Simulation summary

formula & space group & method & result & expt. \\
\hline
Ag₂MnGaTe₄ & Pmn2₁, orthorhombic & r²SCAN & maximum magnetic moment on an individual atom 4.22 μ_B; μ_0M_s 0.19 T; Fermi-level spin polarization magnitude 85 %; magnetic energy difference ΔE = E_other − E_FM (lowest-energy other order) 43.7 meV per magnetic atom & - \\
Th₂Fe₂Si₂C & C2/m, monoclinic & r²SCAN & magnetic moment per atom 0.0 Bohr magnetons per atom & - \\
YbHfO₃ & Pnma, orthorhombic & PBE & magnetic moment per atom 0.0 Bohr magnetons per atom & - \\
LuBi3O4Se2 & Cm & r2SCAN+rVV10 & formation energy from the elements -1.7 eV per atom & - \\
LaCu₂O₄ & I4₁/a, tetragonal & PBEsol & volume per atom 12 Å^3/atom & - \\
rock-salt CsF & Fm-3m & r²SCAN & r2SCAN electronic dielectric constant 2.28 & electronic permittivity 2.2 \\
Ca₅Sb₃As & P6₃/mcm, hexagonal & r²SCAN & magnetic moment per atom 0.0 Bohr magnetons per atom & - \\
Li₃Mg₂CuTl & R3m, rhombohedral & r²SCAN & volume per atom 18 Å^3/atom & - \\
CsTc₃Sb₅ & P6/mmm, hexagonal & r²SCAN & computed band gap 0.0 eV & - \\
Cs₂Cd₇Te₈ & P1, triclinic & r2SCAN+rVV10 & formation energy from the elements -0.7 eV per atom & - \\
Ti2CCl2 & P-3m1 & r2SCAN+rVV10 & mass density 3.85 g/cm^3; formation energy with respect to competing phases -103 meV per atom; crystal binding energy relative to isolated atoms 5.70 eV per atom; DOS at the Fermi level 0.31 per eV per atom & - \\
BiAlO₃ & R3̄, rhombohedral & r2SCAN+rVV10 & volume per atom 14 Å^3/atom & - \\